Ba₂PoTe (P4/mmm) by LDA (VWN) (remark: doubtful: it includes the strain energy of another functional's geometry) => mixing energy relative to BaPo and BaTe in the Fm3̄m structure 3.933 meV per atom